[r²SCAN, against HSE06's band edges] KCaBr3 (potassium calcium bromide) (space group Cmcm), H_i defect: donor level of interstitial hydrogen below the conduction-band minimum = 2.52 eV, acceptor charge transition level referenced to the VBM = 3.18 eV, depth of the defect's deepest level from the nearer band edge = 2.52 eV
[r²SCAN+rVV10, against HSE06's band edges] barium bismuth oxide (Ba2Bi2O5) (space group P21/c), H_i defect: donor level of interstitial hydrogen below the conduction-band minimum = 0.26 eV, depth of the defect's deepest level from the nearer band edge = 0.26 eV
[r²SCAN, against HSE06's band edges] defect chalcopyrite mercury thiogallate, H_i defect: donor level of interstitial hydrogen below the conduction-band minimum = 0.05 eV, acceptor charge transition level referenced to the VBM = 2.61 eV, depth of the defect's deepest level from the nearer band edge = 0.05 eV
[r²SCAN, against HSE06's band edges] LaTiSbO6 (space group P312), H_i defect: donor level of interstitial hydrogen below the conduction-band minimum = 0.70 eV, depth of the defect's deepest level from the nearer band edge = 0.70 eV
[r²SCAN, against HSE06's band edges] rubidium titanium oxide (Rb4TiO4) (space group P-1), H_i defect: donor level of interstitial hydrogen below the conduction-band minimum = 1.33 eV, acceptor charge transition level referenced to the VBM = 2.97 eV, depth of the defect's deepest level from the nearer band edge = 1.33 eV